Compound & System & Theory & Remark & Binding energy to a neighbouring Ru vacancy (positive if they attract) [eV] & Barrier to hop into a neighbouring Ru vacancy [eV] \\
\hline
Ti-for-Ru substitution in amorphous Ru50Ti50 & avg. over sites & RPBE on r2SCAN geometries & not checked against measurements; a learned potential made the glass; only 2 sites gave a value; sites were chosen for an easy hop of the host's atom & -0.42 & 0.48 \\
Pt-for-Ru substitution in amorphous Ru80P20 & avg. over sites & RPBE on r2SCAN geometries & not checked against measurements; a learned potential made the glass; sites were chosen for an easy hop of the host's atom & 0.24 & 0.93 \\